Simulation summary

## intermetallic CsYAg₈ (#12), using the CsYZn₈ cell parameters
DFT-PBE results
calculated band gap E_g: 0.00 eV